Simulation summary

Ir3Be4B in Cmmm by DFT-PBE => net magnetic moment 0.0 μB per atom
tetragonal WPb$_4$BaO$_8$ in P-4n2 by DFT (r2SCAN) => net magnetic moment 0.0 μB per atom
orthorhombic CoLi$_4$O$_4$ in Cmcm by DFT-PBE => net magnetic moment 0.0 μB per atom
orthorhombic TaZr$_3$B$_6$ in Amm2 by DFT-PBE => net magnetic moment 0.0 μB per atom
rhombohedral CrScS$_3$ in R3c by DFT (r2SCAN) => net magnetic moment 0.6 μB per atom
trigonal NbTeSe in P3m1 by r²SCAN+D4 => net magnetic moment 0.0 μB per atom
Rb2CrF4 in P21/c by r²SCAN+U+rVV10 (remark: the magnetic order is undecided) => net magnetic moment 0.6 μB per atom
Cs2Ag2F13 in C2 by DFT (r2SCAN) => net magnetic moment 0.1 μB per atom
orthorhombic CoYbO$_3$ in Pnma by r²SCAN+U (remark: the magnetic order is undecided) => net magnetic moment 0.2 μB per atom
Mg2Ni3O8 in R-3m by r²SCAN+U => net magnetic moment 0.0 μB per atom
K3Fe2F8 in I4/mmm by DFT (r2SCAN) => net magnetic moment 0.0 μB per atom
tetragonal Fe$_2$Co$_2$Cs$_3$O$_8$ in P-4 by r²SCAN+rVV10 => net magnetic moment 0.1 μB per atom
BaCrO3 in P63/mmc by r²SCAN+rVV10 (remark: the magnetic order is undecided) => net magnetic moment 0.4 μB per atom
tetragonal Ruddlesden-Popper Hf$_2$Sr$_3$O$_7$ in I4/mmm by hybrid DFT (HSE06) => net magnetic moment 0.0 μB per atom
tetragonal RhRu$_3$Sr$_2$Si$_4$ in P-4m2 by DFT (r2SCAN) => net magnetic moment 0.0 μB per atom
triclinic AuLu$_{16}$Li$_{15}$O$_{32}$ in P1 by hybrid DFT (HSE06) => net magnetic moment 0.0 μB per atom
CuGaTe2 in P-4m2 by r²SCAN+rVV10 => net magnetic moment 0.0 μB per atom
tetragonal ordered Ta$_{0.5}$Nb$_{0.5}$N in I-4 by DFT (r2SCAN) => net magnetic moment 0.0 μB per atom
LaAu in Pnma by DFT (r2SCAN) => net magnetic moment 0.0 μB per atom
rhombohedral CsTeO$_3$ in R3m by r²SCAN+rVV10 => net magnetic moment 0.0 μB per atom
tetragonal AlNi$_2$ in I4/mmm by DFT (r2SCAN) (remark: the magnetic order is undecided) => net magnetic moment 0.0 μB per atom
cubic SiN$_2$ in Pa-3 by DFT (r2SCAN) => net magnetic moment 0.0 μB per atom
monoclinic TiSi$_2$O$_6$ in C2 by hybrid DFT (HSE06) => net magnetic moment 0.0 μB per atom
rhombohedral Mg$_4$Li$_6$O$_7$ in R-3m by DFT (r2SCAN) => net magnetic moment 0.0 μB per atom